Computed values

* beta-N4Si3, oxygen-on-nitrogen substitution paired with an aluminum-on-silicon substitution, at the N site with 3 Si neighbors (average distance 1.73 Å), spin moment 0 μB in the 0 charge state and 1 μB in the -1 charge state: HSE06 (remark: one charge is never the lowest (negative U); one vibration describes it poorly; from an extrapolated curve; such values missed their lab check) SHR in charge state -1, from the geometry of charge state 0 51